Calculated properties

CsRb2GdF6 (C2/m) by DFT (r2SCAN) -> effective valence band density of states (300 K) 1.8e+21 cm^-3, ΔE to next VB (same spin) 0.01 eV, energy separation between the spin-up and spin-down valence-band maxima 0.76 eV
kalininite (zinc thiochromite) by DFT (r2SCAN) -> effective valence band density of states (300 K) 7.6e+20 cm^-3, ΔE to next VB (same spin) 0.00 eV, energy separation between the spin-up and spin-down valence-band maxima 0.14 eV
Li2NpPuN4 (I-4m2) by DFT (r2SCAN) -> effective valence band density of states (300 K) 9.4e+18 cm^-3, ΔE to next VB (same spin) 0.47 eV, energy separation between the spin-up and spin-down valence-band maxima 0.81 eV
cubic RuFr2Cl6 (Fm-3m) by r2SCAN+rVV10 -> effective valence band density of states (300 K) 1.2e+21 cm^-3, ΔE to next VB (same spin) 1.16 eV, energy separation between the spin-up and spin-down valence-band maxima 0.59 eV
triclinic C12H12AgCuN3O7 (P-1) by r2SCAN+rVV10 -> effective valence band density of states (300 K) 3.2e+20 cm^-3, ΔE to next VB (same spin) 0.03 eV, energy separation between the spin-up and spin-down valence-band maxima 0.13 eV
trigonal VCaTlCl6 (P312) by r2SCAN+U+rVV10 -> effective valence band density of states (300 K) 6.4e+19 cm^-3, ΔE to next VB (same spin) 0.14 eV, energy separation between the spin-up and spin-down valence-band maxima 0.29 eV
double perovskite MnCoNd2O6 by r2SCAN+U -> effective valence band density of states (300 K) 1e+20 cm^-3, ΔE to next VB (same spin) 0.00 eV, energy separation between the spin-up and spin-down valence-band maxima 0.04 eV
rhombohedral Cr2LiSbO6 (R3) by r2SCAN+U -> effective valence band density of states (300 K) 1.2e+21 cm^-3, ΔE to next VB (same spin) 0.03 eV, energy separation between the spin-up and spin-down valence-band maxima 1.40 eV
cubic TaMnTl6S8 (P-43m) by r2SCAN+rVV10 -> effective valence band density of states (300 K) 9.1e+18 cm^-3, ΔE to next VB (same spin) 0.00 eV, energy separation between the spin-up and spin-down valence-band maxima 1.54 eV
monoclinic SrCu2Se2O6Cl2 (P2_1) by DFT (r2SCAN) -> effective valence band density of states (300 K) 6.1e+20 cm^-3, ΔE to next VB (same spin) 0.00 eV, energy separation between the spin-up and spin-down valence-band maxima 0.04 eV
triclinic FeKH4P4O14 (P-1) by r2SCAN+U+rVV10 -> effective valence band density of states (300 K) 1.1e+21 cm^-3, ΔE to next VB (same spin) 0.12 eV
tetragonal Gd2O2ICl (P4mm) by r2SCAN+rVV10 -> effective valence band density of states (300 K) 1.1e+20 cm^-3, ΔE to next VB (same spin) 0.62 eV, energy separation between the spin-up and spin-down valence-band maxima 0.09 eV
hexagonal U3Cu2S7 (P6_3) by DFT (r2SCAN) -> effective valence band density of states (300 K) 8.8e+19 cm^-3, ΔE to next VB (same spin) 0.00 eV, energy separation between the spin-up and spin-down valence-band maxima 0.21 eV
monoclinic W4O24P5 (Cc) by r2SCAN+U -> effective valence band density of states (300 K) 1.1e+21 cm^-3, ΔE to next VB (same spin) 0.00 eV, energy separation between the spin-up and spin-down valence-band maxima 1.92 eV
Pb2MnAlO2(BO3)2 (P21/c) by r2SCAN+U -> effective valence band density of states (300 K) 6.5e+19 cm^-3, ΔE to next VB (same spin) 0.45 eV, energy separation between the spin-up and spin-down valence-band maxima 0.97 eV
C6H4CuN6O2 (P21/m) by r2SCAN+rVV10 -> effective valence band density of states (300 K) 4.1e+20 cm^-3, ΔE to next VB (same spin) 0.00 eV
cubic CoFr2F6 (Fm-3m) by r2SCAN+U -> effective valence band density of states (300 K) 2.3e+20 cm^-3, ΔE to next VB (same spin) 0.00 eV, energy separation between the spin-up and spin-down valence-band maxima 0.35 eV
monoclinic CaNiSiO4·H2O (Cc) by r2SCAN+U -> effective valence band density of states (300 K) 5.3e+20 cm^-3, ΔE to next VB (same spin) 0.06 eV, energy separation between the spin-up and spin-down valence-band maxima 0.02 eV
trigonal Cr2FeAgO8 (P-3m1) by r2SCAN+U -> effective valence band density of states (300 K) 3e+21 cm^-3, ΔE to next VB (same spin) 0.00 eV, energy separation between the spin-up and spin-down valence-band maxima 0.00 eV
monoclinic Mn4NiO8 (C2/m) by r2SCAN+U -> effective valence band density of states (300 K) 9.2e+19 cm^-3, ΔE to next VB (same spin) 0.03 eV, energy separation between the spin-up and spin-down valence-band maxima 0.67 eV
GdTa4O12 (Pm) by DFT (r2SCAN) -> effective valence band density of states (300 K) 1.9e+20 cm^-3, ΔE to next VB (same spin) 0.00 eV, energy separation between the spin-up and spin-down valence-band maxima 0.07 eV
rhombohedral VNb6Rb2Cl18 (R-3) by r2SCAN+U -> effective valence band density of states (300 K) 2.2e+20 cm^-3, ΔE to next VB (same spin) 0.16 eV, energy separation between the spin-up and spin-down valence-band maxima 0.01 eV
monoclinic Cu17Ca7O24 (Pm) by DFT (r2SCAN) -> effective valence band density of states (300 K) 1.6e+20 cm^-3, ΔE to next VB (same spin) 0.01 eV, energy separation between the spin-up and spin-down valence-band maxima 0.04 eV
huntite-type TbCr3B4O12 by r2SCAN+U -> effective valence band density of states (300 K) 1.4e+20 cm^-3, ΔE to next VB (same spin) 0.05 eV, energy separation between the spin-up and spin-down valence-band maxima 0.98 eV